DFT results

formula  case  functional  remark  result
interstitial H near the interface of Si₃N₄ with Al₀.₂₅Ga₀.₇₅N of either polarity  0.1 Å into the amorphous Si3N4 from interface 2, the N face, (000-1), of Al0.25Ga0.75N against Si3N4, bonded to 1 N at charge +1, bonded to 1 Si at charge -1  HSE  one site in one model; the H stays a proton, with its electrons on the stack's own atoms; this method missed its lab check  defect effective U parameter centered on charge state 0 -1.01 eV
Si vacancy near the interface of nitrided SiO₂ on the polar faces of 4H-SiC  6.4 Å into the 4H-SiC from interface 2, the C face, (000-1), of 4H-SiC against nitrided SiO2, at a site bonded to 4 C  HSE  one site in one model; this method missed its lab check  defect effective U parameter centered on charge state -2 0.35 eV; defect effective U parameter centered on charge state -3 0.45 eV
N vacancy near the interface of SiO2 on Si3N4 (model 2)  6.3 Å into the amorphous Si3N4 from interface 2, at a site bonded to 3 Si  HISS  one site in one model; the defect moves or rebonds away from this site; not converged with the cell's size; the same calculation in HSE06 missed its lab check  defect effective U parameter centered on charge state -1 1.51 eV; defect effective U parameter centered on charge state -2 -0.13 eV
O_i near the a-HfO₂/1L-WS₂ interface  3.7 Å into the amorphous HfO2 from interface 2, bonded to 2 Hf at charge 0, bonded to 4 Hf at charge -2  TASK  one site in one model; includes a wider rearrangement of the stack; the defect moves or rebonds away from this site; its depth differs with its charge; the same calculation in HSE06 missed its lab check  defect effective U parameter centered on charge state -1 -1.31 eV
As on Ga's site near the interface of Al2O3 on cation-terminated In0.5Ga0.5As(001)  3.1 Å into the In0.5Ga0.5As from interface 1, the upper cation-terminated (001) face of In0.5Ga0.5As against Al2O3, at a site bonded to 4 As  r²SCAN  one site in one model; the defect moves or rebonds away from this site; the same calculation in HSE06 missed its lab check  defect effective U parameter centered on charge state +1 0.28 eV; defect effective U parameter centered on charge state 0 0.91 eV
H_i near a-Al₂O₃ on β-Ga₂O₃(-201)  0.2 Å into the β-Ga2O3 from interface 1, bonded to 1 O at charge +1, bonded to 3 Al at charge -1  TASK  one site in one model; the same calculation in HSE06 missed its lab check  defect effective U parameter centered on charge state 0 -3.27 eV
O vacancy near the interface between amorphous Al₂O₃ and monolayer WSe₂, Al₂O₃ on top  4.3 Å into the amorphous Al2O3 from interface 2, at a site bonded to 3 Al  TASK  one site in one model; includes a wider rearrangement of the stack; the defect moves or rebonds away from this site; not converged with the cell's size; a lower structure may be missing; the same calculation in HSE06 missed its lab check  defect effective U parameter centered on charge state +1 -1.59 eV
interstitial H near the interface of Al2O3 on Ge(001)  0.7 Å into the amorphous Al2O3 from interface 1, the upper (001) face of Ge against Al2O3, bonded to 1 O at charge +1, bonded to 1 O at charge -1  TASK  one site in one model; includes a wider rearrangement of the stack; the H stays a proton, with its electrons on the stack's own atoms; its depth differs with its charge; the same calculation in HSE06 missed its lab check  defect effective U parameter centered on charge state 0 -3.20 eV
vacant As site close to the coherent, pseudomorphic In₀.₅Al₀.₅As/In₀.₅Ga₀.₅As(001) interface  2.2 Å into the In0.5Al0.5As from interface 1, at a site bonded to 2 Al + 2 In  r²SCAN  one site in one model; includes a wider rearrangement of the stack; the same calculation in HSE06 missed its lab check  defect effective U parameter centered on charge state -1 0.54 eV
an Al vacancy near the interface of SiO2 on the polar faces of Al0.25Ga0.75N  3.1 Å into the Al0.25Ga0.75N from interface 1, the metal face, (0001), of Al0.25Ga0.75N against SiO2, at a site bonded to 4 N  HSE  one site in one model; a broken-symmetry spin state; this method missed its lab check  defect effective U parameter centered on charge state 0 0.50 eV
gallium vacancy in the vicinity of the interface between a pseudomorphic Al₀.₂₅Ga₀.₇₅N layer and GaN(0001)  6.1 Å into the Al0.25Ga0.75N from interface 2, the N face, (000-1), of GaN against Al0.25Ga0.75N, at a site bonded to 4 N  HISS  one site in one model; the same calculation in HSE06 missed its lab check  defect effective U parameter centered on charge state -1 0.51 eV; defect effective U parameter centered on charge state -2 0.47 eV
substitutional C on the Si site near the Al₂O₃/4H-SiC(0001) interface  1.0 Å into the 4H-SiC from interface 1, the Si face, (0001), of 4H-SiC against Al2O3, at a site bonded to 3 C + 1 O  TASK  one site in one model; includes a wider rearrangement of the stack; the same calculation in HSE06 missed its lab check  defect effective U parameter centered on charge state +1 0.60 eV; defect effective U parameter centered on charge state 0 3.61 eV
N on O's site near the interface of amorphous Al2O3 on amorphous InGaZnO4  2.7 Å into the amorphous InGaZnO4 from interface 2, at a site bonded to 1 Ga + 2 In + 1 Zn  HISS  one site in one model; includes a wider rearrangement of the stack; the same calculation in HSE06 missed its lab check  defect effective U parameter centered on charge state +1 0.65 eV; defect effective U parameter centered on charge state 0 -1.47 eV
near-interface arsenic vacancy in the HfO₂/Ga-terminated GaAs(001) stack  1.8 Å into the GaAs from interface 1, the upper cation-terminated (001) face of GaAs against HfO2, at a site bonded to 4 Ga  HSE  one site in one model; includes a wider rearrangement of the stack; not converged with the cell's size; this method missed its lab check  defect effective U parameter centered on charge state -1 0.80 eV
Ge_Hf point defect close to the interface of amorphous HfO₂ on amorphous SiO₂  0.1 Å into the amorphous HfO2 from interface 2, at a site bonded to 7 O  HISS  one site in one model; not converged with the cell's size; the same calculation in HSE06 missed its lab check  defect effective U parameter centered on charge state 0 3.91 eV
Ga_As near the pseudomorphic In₀.₅Ga₀.₅As/InP(001) heterointerface  1.0 Å into the In0.5Ga0.5As from interface 1, at a site bonded to 1 Ga + 3 In  HSE  one site in one model; not converged with the cell's size; this method missed its lab check  defect effective U parameter centered on charge state +1 0.21 eV; defect effective U parameter centered on charge state 0 0.57 eV; defect effective U parameter centered on charge state -1 0.39 eV